Simulation summary

Crystal	Space group	Case	Functional	Remark	Result
Lu substituting for Al at the 180° domain wall on (10-10) in wurtzite AlN	-	inversion domain boundary of zigzag IDB* type, charge state 0, wall area per defect 185 Å²	HSE06 on r²SCAN+rVV10 geometries	not checked against measurements	Eb to the domain wall (positive if attractive) 0.064 eV; defect energy offset between the two domains, magnitude 0.000 eV
gaseous triazole	-	name: 1,2,4-triazole	binary-encounter-Bethe (BEB) theory on G0W0 levels//ωB97X-D3(BJ)	not checked against measurements	incident electron energy at maximum ionization cross section 82 eV
Al vacancy near the interface of SiO2 on the polar faces of Al0.25Ga0.75N	-	interface 1, metal-polar (0001) surface of Al0.25Ga0.75N adjoining SiO2: site 3.1 Å within Al0.25Ga0.75N, bonded to 4 N	HISS	one site in one model; shallow levels aren't counted; the defect moves or rebonds away from this site; includes a wider rearrangement of the stack; a broken-symmetry spin state	stable charge state q at EF = EV (Al0.25Ga0.75N) 4 e; thermodynamically stable charge state at EF = E_CBM in Al0.25Ga0.75N -3 e
Br-transfer step from adsorbed BBr2 to the Mo(111) surface, BBr2* → BBr* + Br*	-	-	rev-vdW-DF2	this method missed its lab check; no saddle was found on the path; a reactant or product has no intact minimum; further bonds break past the saddle	activation energy along the proposed path, from the adsorbed reactant 0.00 eV
(100)-oriented Si0.5Ge0.5 with a 2×1 surface whose dimer atoms each carry one H	-	etch step (*Ge)(*Si)GeF2 + HF(g) + H2O(g) → (*Si)GeF3 + *GeH + H2O(g) (HF breaking the Ge-Ge back bond, with H2O as the proton's relay; once the site has reacted with 1 HF), Ge centre, initial d(Ge–F) = 1.75, 1.77 Å, d(Ge–Si) = 2.39 Å, d(Ge–Ge) = 2.42 Å, breaking the bond initially 2.42 Å long, 1.22 nm² cell	transition-state theory on HSE06-D3(BJ)//r²SCAN+rVV10 with a ωB97M-V cluster correction	r2SCAN+rVV10 missed its lab check on barriers; one random arrangement of the alloy	common logarithm of the rate coefficient in s⁻¹ for crossing the barrier from the adsorbed state at 25 °C -19.6; common logarithm of the rate coefficient in s⁻¹ for crossing the barrier from the adsorbed state at 250 °C -6.1; common logarithm of the rate coefficient in s⁻¹ for crossing the barrier from the adsorbed state at 600 °C 1.1
Si2N2O	Cmc2_1	vanadium substituting for Si, spin state with total moment 1 μB for defect charge 0 and 2 μB for defect charge -1	HISS	such values missed their lab check	structural relaxation energy of the q = 0 state from the atomic positions of the q = -1 state 1.03 eV; Huang–Rhys S of the final charge state 0 after a vertical transition at the geometry of charge state -1 16; 1D effective phonon energy ħΩ, charge 0, 0/-1 CCD 56 meV; structural relaxation energy of the q = -1 state from the atomic positions of the q = 0 state 1.03 eV; Huang–Rhys S of the final charge state -1 after a vertical transition at the geometry of charge state 0 17; 1D effective phonon energy ħΩ, charge -1, 0/-1 CCD 53 meV
gas-phase formation of Ti(HCOO)(CH3)Cl2 and HCl from Ti(CH3)Cl3 and HCOOH by protonolysis	-	-	ωB97M-V//ωB97X-D3(BJ)	this method missed its lab check on transition metals' reaction enthalpies	enthalpy change of the reaction at 298 K 13.9 kJ mol⁻¹; Gibbs free energy change for the reaction at 100 °C and 1 bar 19.8 kJ mol⁻¹; Gibbs free energy change for the reaction at 200 °C and 1 bar 21.5 kJ mol⁻¹; Gibbs free energy change for the reaction at 300 °C and 1 bar 23.1 kJ mol⁻¹; Gibbs free energy change for the reaction at 400 °C and 1 bar 24.6 kJ mol⁻¹
bare Cu(111)	-	C atom (bonded to 3 H and N; one of 6 alike) of intact adsorbed ZrCp(NMe2)3, coverage 0.67 per nm²	PBEsol ΔSCF on r²SCAN+rVV10 geometries	not checked against measurements	C 1s BE shift (adsorbate-free surface WF added, ref. C bonded to 3 H and N in ZrCp(NMe2)3 gas) -0.46 eV
amorphous In-Ga oxide (In:Ga = 1:1)	-	Ga atom (bonded to 4 O; 3.31 Å from the defect) at interstitial H (charge -1; as H on metal; nearest metals Ga at 1.8 Å, In at 2.1 Å, In at 2.3 Å, In at 3.0 Å and Ga at 3.3 Å)	r²SCAN	such values missed their lab check; a learned potential made the glass; usually not the lowest form at this charge	nuclear quadrupole coupling constant C_Q of ⁷¹Ga 18.0 MHz; EFG asymmetry parameter η 0.75
the aqueous cleavage of the Ga-O bond of Ga(OH)2(H2O)-OIn(OH)2(H2O) (a cluster model of an oxide of In, Ga, Zn or Sn, such as IGZO or ITO) by H3PO4	-	3 further explicit waters, etchant at 1 mol/L, a path on which the metal first binds the new group	LC-ωPBE-D3(BJ)/SMD//B3LYP-D4	this method missed its lab check; the metal has fewer neighbors than in many solids, so may react far more easily than its film; the metal may hold too few waters; ωB97M-V's barriers on metals are below measured ones; forms with a further bridge, which can be much lower, were left out	log10 of the Eyring rate constant per bond (s⁻¹) at 25 °C and 1 M etchant 4.7
bimolecular gas-phase exchange TiF4 + In(CH3)3 → Ti(CH3)F3 + In(CH3)2F	-	-	r²SCAN-D4//ωB97X-D3(BJ)	not checked against measurements; the saddle lies below the separated products; a lower saddle may exist	enthalpy barrier at 298 K with respect to the free reactants on the singlet potential energy surface -8.9 kJ mol⁻¹
cation-codoped polar orthorhombic HfO2 containing Y (12.5% of cation sites) and Mo (6.25% of cation sites)	-	zero pressure, single Hf26Y4Mo2O64 SQS realization, uniform (no nucleation or domain walls) switching through the tetragonal phase	r²SCAN	not checked against measurements	reaction energy of polarization switching, E_final − E_initial, without dopant rearrangement -0.5 meV per formula unit; Ps along c (ΔP/2) 43.0 μC cm⁻²
layer of atomic F on stepped Ir(211)	-	F areal density 9.6 atoms nm⁻²	r²SCAN+rVV10 on rescaled rev-vdW-DF2 geometries	the same calculation in rev-vdW-DF2 missed its lab check on pure metals	integral adsorption energy per F atom relative to gaseous HF − ½ H2, negative if exothermic -0.08 eV
CH3NHC(ads) → CH2NHC(ads) + H(ads) on CoSi2(110) with mixed Co/Si termination	-	-	r²SCAN+rVV10//rev-vdW-DF2	the same calculation in rev-vdW-DF2 missed its lab check	energy barrier for the surface reaction from the adsorbed initial state 1.33 eV
Ta4N3	I4/mmm	Mo on Ta's site, vacancy-ordered rock-salt structure, the lowest of the inequivalent sites	PBEsol on r²SCAN geometries	not checked against measurements	heat of solution of molybdenum (references: bulk Mo and bulk Ta) 0.97 eV
amorphous oxide of Ga and Zn in the atomic ratio 1:1	-	Zn atom (bonded to 4 O; 3.20 Å from the defect) at interstitial H (charge -1; as H on metal; nearest metals Zn at 1.6 Å, Zn at 1.8 Å, Ga at 2.9 Å, Zn at 3.2 Å and Zn at 3.3 Å)	LAK on r²SCAN geometries	such values missed their lab check; a learned potential made the glass; usually not the lowest form at this charge	⁶⁷Zn C_Q 18.2 MHz